Computed values

With r²SCAN, we obtain for the 102 O atoms in a-InGaZnO (In:Ga:Zn = 3:2:1) (defect-free, quenched sample 8) (remark: not checked against measurements; a learned potential made the glass) a standard deviation of per-atom O 1s binding-energy shifts in the initial-state approximation of 0.37 eV, a minimum minus mean O 1s binding energy in the initial-state approximation of -0.64 eV and a maximum initial-state O 1s binding-energy shift relative to the mean over these atoms of 1.36 eV.